First-principles data

Formula; Symmetry; Method; Cohesive energy by diffusion Monte Carlo [eV per atom]; experiment
KH; Fm-3m; diffusion Monte Carlo on cohesion (with LDA's fixed nodes); 1.92; cohesive energy = 1.89 eV per atom
chlorine oxytrifluoride; Cm, monoclinic; diffusion Monte Carlo on cohesion (with LDA's fixed nodes); 1.56; -
Be3P2; Ia-3; diffusion Monte Carlo on cohesion (with LDA's fixed nodes); 3.64; -
Na2MgI4; I-4, tetragonal; diffusion Monte Carlo on cohesion (with LDA's fixed nodes); 2.65; -
Ca7Sb3ON; Cmcm; diffusion Monte Carlo on cohesion (with LDA's fixed nodes); 3.91; -
icosahedral boron arsenide (B6As); -; diffusion Monte Carlo on cohesion (with LDA's fixed nodes); 5.82; -
BaBe2N2; I4/mcm; diffusion Monte Carlo on cohesion (with LDA's fixed nodes); 4.84; -
anti-Ruddlesden–Popper Ca4As2O; -; diffusion Monte Carlo on cohesion (with LDA's fixed nodes); 4.19; -
Sc2CBr2; P-3m1; diffusion Monte Carlo on cohesion (with LDA's fixed nodes); 5.16; -
Be3AlC2; P63/mmc; diffusion Monte Carlo on cohesion (with LDA's fixed nodes); 5.03; -
3R-zirconium(II) chloride; -; diffusion Monte Carlo on cohesion (with LDA's fixed nodes); 4.83; -
aluminium antimonate; P2/c, monoclinic; diffusion Monte Carlo on cohesion (with LDA's fixed nodes); 5.31; -
iodic anhydride; P21/c, monoclinic; diffusion Monte Carlo on cohesion (with LDA's fixed nodes); 2.41; -
BaMg2Sb2; P-3m1, trigonal; diffusion Monte Carlo on cohesion (with LDA's fixed nodes); 3.00; -
Be6AsP3; C2, monoclinic; diffusion Monte Carlo on cohesion (with LDA's fixed nodes); 3.58; -
KBeSb; P-6m2, hexagonal; diffusion Monte Carlo on cohesion (with LDA's fixed nodes); 2.63; -